* amorphous GaZnO_x (Ga/Zn = 2/1), O atom (bonded to 3 Ga; 3.96 Å from the defect) at an O vacancy holding one H (charge +1; as H on metal; the missing O was bonded to 3 Ga; nearest metals Ga at 1.8 Å, Ga at 2.0 Å, Ga at 2.3 Å, Zn at 3.2 Å and Ga at 3.3 Å): r2SCAN (remark: such values missed their lab check; a learned potential made the glass) ¹⁷O C_Q 5.88 MHz, asymmetry parameter η of the electric field gradient tensor 0.30